Computed values

crystal & symmetry & case & functional & remark & electron work function [eV] & experiment \\
\hline
GaRh$_{3}$ & - & film, in (111) orientation,, about 13 Å thick & DFT-HSE06 & - & 4.93 & - \\
W$_{6}$Ta & - & film, in (10$\bar{1}$0) orientation,, about 10 Å thick ({541} on the underlying cubic axes) & optB88-vdW & - & 4.74 & - \\
(10$\bar{1}$1) rhombohedral PdPt$_{2}$Ca$_{4}$ surface & No. 166 & 8.3 Å film & DFT-PBEsol & - & 2.49 & - \\
(010) monoclinic SnCo$_{2}$Ge surface & No. 14 & 9.4 Å film & DFT-HSE06 & - & 4.29 & - \\
manganese disilicide & - & film, in (001) orientation,, about 15 Å thick & DFT-r2SCAN & doubtful & 4.84 & - \\
CuNi$_{2}$Sb & - & film, in (110) orientation,, about 10 Å thick & MS-PBEl & - & 4.56 & - \\
(110) cubic Zn$_{2}$ZrMg surface & No. 225 & 16.1 Å film & DFT-r2SCAN & - & 4.32 & - \\
(10$\bar{1}$0) trigonal Ni$_{2}$YMgSi$_{2}$ surface & No. 164 & 13.9 Å film & DFT-HSE06 & - & 4.63 & - \\
LuAu3 & Pmmn & (100) surface, 9.8 Å film & WC & - & 4.12 & - \\
(11$\bar{2}$0) trigonal Zn$_{2}$PtY$_{3}$ surface & No. 164 & 9.8 Å film & r2SCAN+SOC & - & 3.50 & - \\
(111) cubic dinickel silicide surface & No. 225 & 12.1 Å film & DFT-PBEsol & - & 4.61 & Ni2Si (Pnma): work function 4.94 eV \\
(001) monoclinic Sc$_{3}$SiSe surface & No. 11 & 15.1 Å film & optB86b-vdW & - & 3.40 & - \\
HfTiGe & P-62m & (10-10) surface, 18.2 Å film & DFT-HSE06 & - & 3.80 & - \\
Sc5HfZn6 & - & (010) film, about 14 Å thick ({110} on the underlying cubic axes) & SOGGA & - & 3.83 & - \\
(311) cubic Rh$_{3}$Sc surface & No. 221 & 5.8 Å film & HISS & - & 3.95 & - \\
(11$\bar{2}$0) hexagonal GaAuSc surface & No. 194 & 4.4 Å film & DFT-r2SCAN & - & 4.26 & - \\
CaMnSb2 & P4/nmm & (101) surface, 7.9 Å film & DFT-PBEsol & not the ground state & 3.91 & - \\
(100) tetragonal Ni$_{4}$Pt$_{4}$Co surface & No. 139 & 15.8 Å film & DFT-HSE06 & - & 4.57 & - \\
(10$\bar{1}$0) hexagonal AuIr$_{2}$Y$_{3}$Mg$_{3}$ surface & No. 189 & 19.1 Å film & r2SCAN+SOC & - & 2.97 & - \\
(10$\bar{1}$0) rhombohedral Au$_{3}$Mg$_{4}$As surface & No. 166 & 5.3 Å film & DFT-r2SCAN & - & 4.15 & - \\
(010) orthorhombic Ag$_{4}$Au$_{3}$ surface & No. 71 & 10.2 Å film & HSE12s & - & 4.37 & - \\
TaRh8 & I4/mmm & (110) surface, 11.4 Å film & DFT-r2SCAN & - & 4.76 & - \\
(110) cubic Mg$_{3}$Ba surface & No. 225 & 16.5 Å film & DFT (LDA) & - & 2.78 & - \\
CoCu5Al & I4mm & (100) surface, 3.9 Å film & DFT-HSE06 & - & 4.20 & - \\